Task: estimate the TASK on r2SCAN+rVV10 geometries result for a ferroelectric o-phase (Pca21) HfO2 (001) layer between two grounded Mo (110) contacts (8 cation planes thick, bcc Mo strained to fit the film, abrupt single-domain model, polarization counted from cubic fluorite, with 1/2 O removed for each outermost cation at its top interface, polarized toward the top interface) (remark: not checked against measurements).
Answer: through-thickness electric field in the film (positive along P, negative against it) -5.1 MV/cm

Task: estimate the LAK on r2SCAN geometries result for an In atom (bonded to 6 O; 2.62 Å from the defect) at interstitial H (charge +1; as a hydroxyl; nearest metals Zn at 2.5 Å, Zn at 2.5 Å, In at 2.6 Å, In at 2.7 Å and In at 2.8 Å) in amorphous In-Ga-Zn oxide (In:Ga:Zn = 1:3:2) (remark: such values missed their lab check, which had only other elements; a learned potential made the glass; the sign means little, as η is near 1).
Answer: nuclear quadrupole interaction constant C_Q(¹¹⁵In) -142 MHz

Q: What does HSE06 give for Ta on Hf's site next to Y on Hf's site in HfO2 (space group Pca21) (charge -1, spin 1/2, about C1 symmetry, nucleus: Ta with 7 O at 1.95 to 2.29 Å, part of the defect and with the most spin) (remark: the electron may be partly the host's own)?
A: The atomic spin population (Voronoi partitioning) is 0.711 electrons, the l = 0 projected spin population in the atom's PAW sphere is 0.086 electrons, the atomic p spin population ρ_p (PAW sphere) is 0.001 electrons, the d-orbital spin population in the atom's PAW sphere is 0.705 electrons and the atomic f spin population ρ_f (PAW sphere) is 0.001 electrons.

Task: estimate the r2SCAN on r2SCAN+rVV10 geometries result for an O atom (bonded to C, and to Ti of the surface) of intact adsorbed COS on bare TiN(100) (coverage 0.86 per nm²).
Answer: ground-state q_Bader(O) -1.20 e, QTAIM charge of O in the presence of the core hole, including the hole's charge -0.75 e and number of electrons gained by the adsorbate on core-hole formation from Bader analysis, which overestimates the charge transfer 0.78

Q: What does r2SCAN give for a freestanding 0.43-nm-thick (10-11)-oriented thin film of NbSi2 (space group P6222, no. 180) (atomic layers: 11, termination: Si on both faces, as-cut spacing to next Si layer: 0.67 Å, temperature: 300 K, transport direction: [1-210]) (remark: not checked against measurements; the relaxation wasn't fully converged; magnetic here, unlike the bulk, perhaps spuriously; functionals differ widely on its moments; very sensitive to the Fermi level)?
A: The ballistic electrical conductance per unit transverse length is 1.00 G₀/nm, the area-specific ballistic conductance G_bal/A is 0.181 ×10¹⁵ S/m², the ballistic conductance per area normalized to the bulk value is 0.505, the electrical conductivity normalized to the bulk value for the same constant relaxation time is 0.303 and the relative contribution of the majority spin channel to the total ballistic conductance is 40 %.

Q: What does RPBE//rev-vdW-DF2 give for the reaction Ti(CH3CH(CH3)O)4* + H* → Ti(CH3CH(CH3)O)3* + CH3CH(CH3)OH* on Si/Ti-terminated C54-TiSi2(131) (axes a < b < c) (remark: this method puts whole depositions too far uphill)?
A: The ΔE of reaction with adsorbates at infinite separation is -1.20 eV.

Q: What does HSE06 ΔSCF on r2SCAN geometries give for a Ga atom (neighbours O at 1.80, 1.87 and 1.90 Å; H at 1.60 Å; nearest metal Ga at 2.83 Å; 1.6 Å from the defect) at an O vacancy holding one H (charge +1; as H on metal; the missing O was bonded to 2 Ga and 2 Zn; nearest metals Ga at 1.7 Å, Ga at 2.2 Å, Zn at 2.5 Å, Zn at 2.5 Å and Zn at 2.9 Å) in gallium zinc oxide (amorphous, 2 Ga per 1 Zn) (remark: not checked against measurements; a learned potential made the glass; without the cell's charged background, about 0.2 eV higher per unit of positive charge)?
A: The E_B(Ga 2p) − ⟨E_B(Ga 2p, defect-free film)⟩ is 0.13 eV.

Q: What does PBEsol on HSE06 geometries give for Na on C's site in C (space group Fd-3m) (charge 0, spin 3/2, about Td symmetry, nucleus: Na with 12 C at 1.90 to 2.57 Å, part of the defect, 1.9 Å from the atom with the most spin) (remark: the isotropic part lacks core polarization)?
A: The isotropic hyperfine constant A_iso of ²³Na is -15.3 MHz and the ²³Na axial hyperfine parameter b (with A∥ = a + 2b) is 0.00 MHz.

Q: What does transition-state theory on HSE06//r2SCAN+rVV10 with r2SCAN+rVV10's prefactor give for a single Cr adatom on Si(100)-(2×1), with one Cl on each dimer atom (remark: the same calculation in r2SCAN+rVV10 missed its lab check on barriers; the adatom is metastable, as it's lower once it enters or rearranges the surface; may depend on the cell and k-mesh)?
A: The Γ_hop per path in the easiest direction at 25 °C is 5.9e+07 s⁻¹, the Γ_hop per path in the easiest direction at 100 °C is 4e+08 s⁻¹, the Γ_hop per path in the easiest direction at 250 °C is 3.6e+09 s⁻¹ and the Γ_hop per path in the easiest direction at 400 °C is 1.2e+10 s⁻¹.

Task: estimate the HSE06 result for the S-vacancy pair (S_{O}–V_{Ga}) in β-Ga2O3 (Ga site with 4 O neighbours at a mean 1.84 Å and O site with 3 Ga neighbours at a mean 1.87 Å, magnetic moment 1 μ_B at q = +2 and 0 μ_B at q = +1, metastable configuration at q = +1) (remark: it has rearranged away from the named sites; one charge is never the lowest (negative U); the same atoms are lower as another defect; the host also self-traps holes; from an extrapolated curve; such barriers missed their lab check, and real ones can be far lower).
Answer: classical hole trapping barrier from configuration-coordinate potential energy curves, defect charge +1 before capture 0.48 eV

Task: estimate the ωB97M-V/SMD//B3LYP-D4 result for the aqueous cleavage of the Ge-O bond of Ge(GeH3)3-OGeH3 (a cluster model of germanium's native oxide) by HF2⁻ (3 further explicit waters, etchant at 1 mol/L, associative path) (remark: this method missed its lab check; no saddle was found, so a constrained structure stands in for it).
Answer: G_rel of the 1st TS (forming Ge–F bond, 25 °C, zero at separated reactants) 54.0 kJ/mol

Task: estimate the r2SCAN result for GaSb (F-43m) with Sn on 1.56% of the Ga sites (2.7×10²⁰ cm⁻³) (periodic array of neutral dopants, at the undoped r2SCAN+rVV10 lattice) (remark: the same calculation in HSE06 missed its lab check).
Answer: relative shift in the optical (conductivity) effective mass caused by the spin–orbit interaction (undoped host, rigid-band model, matched electron concentration) 1 %

Q: What does RPBE//r2SCAN+rVV10 give for the reaction HBr(g) → Br(surface) + 1/2 H2(g) on rhodium (100) surface, bare before adsorption, with 3.5 × 10¹⁴ Br atoms/cm² adsorbed (lateral cell area of 1.15 nm²) (remark: r2SCAN+rVV10 missed its lab check)?
A: The integral reaction energy at this coverage, averaged from zero coverage is -1.35 eV.

Q: What does r2SCAN on HSE06 geometries give for the Mg-Ti pair (Mg_{In}–Ti_{In}) in bixbyite In2O3 (charge +1, spin 1/2, on the In site with 6 O at a mean 2.18 Å and the In site with 6 O at a mean 2.19 Å, about C1 symmetry, nucleus: Mg with 6 O at 2.07 to 2.48 Å, part of the defect, 2.48 Å from the atom with the most spin) (remark: a lower, rearranged state exists)?
A: The ²⁵Mg nuclear quadrupole coupling constant is 7.16 MHz and the atomic spin population (Voronoi partitioning) is -0.002 electrons.

Q: What does PBEsol give for Re (space group P63/mmc) (in tension along [10-10], other stresses relaxed) (remark: in r2SCAN the structure is unstable, or nearly so, even before it's strained)?
A: The true stress σ at a tensile strain of 1% is 4.83 GPa, the true stress σ at a tensile strain of 2.5% is 11.4 GPa, the true stress σ at a tensile strain of 5% is 20.7 GPa, the true stress σ at a tensile strain of 7.5% is 27.8 GPa, the true stress σ at a tensile strain of 10% is 33.3 GPa and the true stress σ at a tensile strain of 12.5% is 38.2 GPa.

Task: estimate the r2SCAN result for migration of the Al interstitial in RhSi (space group Pnma, no. 62) (c > a > b).
Answer: Bader charge on Al in the most stable configuration 2.12 e, Al magnetic moment in the lowest-energy configuration 0 Bohr magnetons, defect-induced volume change upon relaxation, lowest-energy state 16.6 Å3, nearest aluminum-silicon separation in the lowest-energy state 2.38 Å and nearest aluminum-rhodium separation in the lowest-energy state 2.39 Å

Task: estimate the r2SCAN-D4/SMD//B3LYP-D4 result for the breaking of the Si-O bond in a cluster model of SiO2, Si(OH)2F-OSi(OH)3, on reaction with F⁻ in the aqueous phase (microsolvated by 6 extra waters, 1 mol/L etchant, associative route) (remark: this method missed its lab check).
Answer: Gibbs free energy of association of the separated reactants into the reactant complex at 25 °C -26.6 kJ/mol, G_rel of the 1st TS (forming Si–F bond, 25 °C, zero at separated reactants) 2.8 kJ/mol, relative Gibbs energy of the intermediate adduct (25 °C, separated reactants taken as zero) -23.1 kJ/mol, Gibbs free energy of TS2 (Si–O bond cleavage) relative to the separated reactants at 25 °C 31.0 kJ/mol and Gibbs free energy change from the separated reactants to the product complex at 25 °C -14.9 kJ/mol

Task: estimate the r2SCAN result for (111) cleavage with As replacing Si atoms at the fracture plane in CoSi2 (space group Fm-3m, no. 225) (CaF2-type structure, As areal density 2.05 nm⁻² or 1 per 4 in-plane primitive cells, neutral supercell, cut between layers spaced 1.53 Å, Si outermost on both faces, As residing on the relaxed cleaved surface).
Answer: workfunction (of the face with As) 5.07 eV

Q: What does ωB97M-V/SMD//B3LYP-D4 give for Ge-Si bond oxidation in an aqueous medium with H2O2 as the oxidizing agent (SiGe represented by a GeH2(SiH3)-SiH3 cluster) (1 M etchant, +4 explicit H2O, multi-step oxidation) (remark: this method missed its lab check; no saddle was found, so a constrained structure stands in for it)?
A: The electronic energy change from the separated reactants to the first transition state (forming the Si-O bond) is 48.5 kJ/mol.

Q: What does ωB97M-V/SMD//B3LYP-D4 give for the first reaction intermediate for F⁻(aq) cleaving the Si-Si bond of Si(OH)3-SiF3 (a silicon cluster model) (3 further explicit waters, etchant at 1 mol/L, associative path; at this point: adduct)?
A: The Wiberg bond order between the central Si and the leaving Si is 0.71, the intrinsic atomic orbital (IAO) charge on the Si center is 1.61 e, the IAO charge on the leaving Si is 1.45 e and the Wiberg bond index (WBI) for the new Si-F bond is 0.49.

Q: What does r2SCAN give for an O atom (bonded to 1 In and 2 Ga; 3.97 Å from the defect) at interstitial H (charge +1; as a hydroxyl; nearest metals Ga at 2.4 Å, Ga at 2.5 Å, Ga at 2.6 Å, In at 2.8 Å and Ga at 2.8 Å) in indium gallium oxide (amorphous, 1 In per 5 Ga) (remark: not checked against measurements; a learned potential made the glass; without the cell's charged background, about 0.2 eV higher per unit of positive charge; with the core hole its sign may differ)?
A: The initial-state O 1s core-level binding energy shift relative to the O average in the defect-free film is -0.37 eV and the initial-state chemical shift of the O 1s XPS binding energy from the same atom's defect-free value is 0.25 eV.

Task: estimate the LAK ΔSCF on r2SCAN geometries result for an In atom (with a share of the trapped electrons; neighbours O at 2.19, 2.19, 2.37 and 2.38 Å; nearest metal Ga at 2.64 Å; 4.89 Å from the defect) at an O vacancy holding one H (charge -1; as H on metal; the missing O was bonded to 1 In, 1 Ga and 1 Zn; nearest metals Zn at 1.7 Å, In at 2.0 Å, Ga at 2.6 Å, Ga at 3.4 Å and Ga at 3.6 Å) in amorphous InGaZnO4 (cooled at 3 K/ps) (remark: not checked against measurements; a learned potential made the glass; metals trap two of the electrons, and in HSE06 such forms are almost never as stable as charge +1; without the cell's charged background, about 0.2 eV higher per unit of positive charge).
Answer: E_B(In 3d) − ⟨E_B(In 3d, defect-free film)⟩ -0.24 eV

Q: What does r2SCAN+rVV10 give for an I atom (bonded to Ga of the surface) of reacted SiH2I2 (split into H2ISi (on Ga and N) and I (on Ga)) on bare (10-10) face of GaN (coverage 1.01 × 10¹⁴ cm⁻²) (remark: other products may be lower)?
A: The length of the I-Ga bond to the substrate is 2.58 Å and the height along the surface normal, measured from the adsorbate-free slab's topmost heavy atom is 2.5 Å.

Task: estimate the HSE06-D3//r2SCAN+rVV10 result for CO on Cl-functionalized α-cristobalite SiO2(101) (4.9 Cl per nm²) (intact molecule, surface coverage 0.61 nm^-2) (remark: not checked against measurements).
Answer: E_ad (negative values indicate attraction to the surface) -0.17 eV

Q: What does r2SCAN+rVV10 give for a single V adatom on Ta(110) (remark: this method missed its lab check on barriers)?
A: The adatom migration barrier for hopping in the most favourable direction is 0.274 eV.

Q: What does r2SCAN+rVV10 give for adsorbed ZrCl4 on rutile GeO2(110) after fluorination to 5.6 terminal plus 5.6 bridging F per nm² (intact molecule, surface coverage 0.93 nm^-2)?
A: The d_min(Zr_ads-F_surf) is 2.49 Å and the largest-magnitude change in Zr-Cl bond length on adsorption (signed) is 0.044 Å.

Q: What does ωB97M-V/SMD//B3LYP-D4 give for the aq. reaction producing HCl + Ge(OH)3(OSiH3) from HOCl + Ge(OH)3(SiH3) (1 M undissociated species in pure water, implicit solvent only) (remark: checked against only a few measurements)?
A: The free energy of reaction ΔG_r (T = 25 °C) is -360.0 kJ/mol and the ΔE_rxn (electronic) is -363.1 kJ/mol.

Q: What does TASK on r2SCAN geometries give for AlSb (space group F-43m) doped with 2.7×10²⁰ cm⁻³ Ge occupying 1.56% of the Sb sublattice (non-SOC calculation, ordered array of charge-neutral dopants, undoped r2SCAN+rVV10 cell parameters) (remark: the same calculation in HSE06 missed its lab check)?
A: The rigid-band m*_opt of the dopant-free host at matched hole concentration is 0.394 m0 and the rigid-band unscreened plasma energy of the pristine host at equal hole density is 0.967 eV.

Task: estimate the ωB97M-V/SMD//B3LYP-D4 result for the transition state in the aqueous cleavage of the Ge-H bond of GeH3-H by HF with H3O⁺ (3 further explicit waters, etchant at 1 mol/L, its parts already together, direct path with no adduct; at this point: Ge-F forms, Ge-H breaks and 3 H transfers).
Answer: Wiberg bond order between the central Ge and the leaving H 0.44, intrinsic atomic orbital (IAO) charge on the Ge center 0.66 e, IAO charge on the leaving H -0.18 e and Wiberg bond index (WBI) for the incipient Ge–F bond 0.26

Q: What does r2SCAN+rVV10//rev-vdW-DF2 give for the Ir(C2H4)(acac) adsorbate on Ir(100) (acac: acetylacetonate) (remark: the same calculation in rev-vdW-DF2 missed its lab check)?
A: The energy of formation from Ir(s), CH4(g), H2O(g) and H2(g) is 5.33 eV.

Q: What does HSE06 give for Zn on Al's site next to a vacancy of O in alpha-Al2O3 (space group R-3c) (charge 0, spin 1/2, about C1 symmetry, nucleus: Zn with 4 O at 1.96 to 2.17 Å, part of the defect and with the most spin) (remark: the isotropic part lacks core polarization)?
A: The isotropic hyperfine coupling constant of ⁶⁷Zn is 218 MHz and the axial component (A∥ − A_iso)/2 of the ⁶⁷Zn hyperfine tensor is 11.2 MHz.

Q: What does RPBE//rev-vdW-DF2 give for Ru(CH2CHCHCH2)(PhEt) adsorbed on Ru(0001) precovered with 10.1 H per nm² (1.59 nm² cell, PhEt: ethylbenzene) (remark: the same calculation in rev-vdW-DF2 missed its lab check on clean surfaces; an adsorbate's ring lies on the surface, and has nearly left its metal; a bond is so stretched that an adsorbate may be little more than its pieces; the search may have missed a lower arrangement of the layer)?
A: The adsorption energy relative to that on the clean surface (positive = destabilized) is 0.76 eV.